When CsK2RhO2 in I4/mmm (+2% biaxial strain in the (001) plane) is calculated with vdW-DF-cx, the magnetic moment is 0.33 μ_B/atom.

When LaCoZn3 in Pm-3m (under an applied pressure of 15 GPa) is calculated with mTASK (remark: doubtful), the magnetic moment is 0.25 μ_B/atom.

Experiment gives Mn3Ga (P63/mmc) a saturation moment per atom of 0.015 μB (Ni3Sn type (D0_19), 0 K, from saturation magnetization). We ran LDA on D019 Mn3Ga and found that its magnetic moment is 2.04 μ_B/atom.

When FeMg6Ge2 in P-62m (-1.5% biaxial strain parallel to (11-20)) is calculated with PBEsol, the magnetic moment is 0.17 μ_B/atom.

When MnRh2In in P4/mmm (+2% biaxial strain parallel to (001)) is calculated with PBEsol, the magnetic moment is 1.06 μ_B/atom.

When ZrTaFe2Ir2Ga2 in P-4m2 is calculated with rMS-RPBEl, the magnetic moment is 0.13 μ_B/atom.

When BaVBr6 in R-3 is calculated with LDA+U, the magnetic moment is 0.12 μ_B/atom.

When MoSnS2Te2 in P-3m1 (on the lattice of ZrSnS2Te2) is calculated with HSE06, the magnetic moment is 0.37 μ_B/atom.

We ran r2SCAN on NaCrHfTe4 in Cm (opposite spins on successive (001) layers) and found that its magnetic moment is 0.00 μ_B/atom.

We ran r2SCAN on Ta3Nb2CrC6 in P3m1 (under uniaxial strain of -4.5% in the [1-100] direction, other dimensions fixed) and found that its magnetic moment is 0.18 μ_B/atom.

We ran rVV10 on FeNbF6 in Fm-3m (under an applied pressure of 4.5 GPa) and found that its magnetic moment is 0.38 μ_B/atom.

We ran TASK on MnCr2O8 in P-3 (collinear up-up-down state) and found that its magnetic moment is 0.09 μ_B/atom.

When VNbO4 in P-42_1m is calculated with LDA, the magnetic moment is 0.33 μ_B/atom.

We ran PBEsol on Co4Cu in I4/m (at the lattice parameters of Ir4Cu) and found that its magnetic moment is 1.45 μ_B/atom.

We ran MS-PBEl on NaMnAsO4 in I-4 (magnetic configuration: parallel) and found that its magnetic moment is 0.71 μ_B/atom.

We ran r2SCAN on MgScTi4Co6 in I4/mmm (at 5 GPa) and found that its magnetic moment is 0.26 μ_B/atom.

We ran LDA on CuCo5 in Cmmm and found that its magnetic moment is 1.30 μ_B/atom.

When Sr3Mo2Se7 in I4/mmm is calculated with LDA, the magnetic moment is 0.20 μ_B/atom.

We ran PBEsol on Sc3CoPt2 in P4/mmm and found that its magnetic moment is 0.07 μ_B/atom.

When Nb2MnFeIr2Al2 in P-4m2 is calculated with LDA, the magnetic moment is 0.10 μ_B/atom.

When Ti4CoCu in P4/mmm (+1% (110) biaxial strain, out-of-plane dimension fixed) is calculated with PBEsol, the magnetic moment is 0.05 μ_B/atom.

We ran r2SCAN on Co2Sn3 in P-4c2 (+2% biaxial strain parallel to (001)) (remark: doubtful) and found that its magnetic moment is 0.38 μ_B/atom.

We ran vdW-DF-cx on CuMoFe2Pt4 in P4/mmm (-0.75% biaxial strain parallel to (001)) and found that its magnetic moment is 0.82 μ_B/atom.

We ran optB88-vdW on Sc2MnRh3 in Cmmm and found that its magnetic moment is 0.74 μ_B/atom.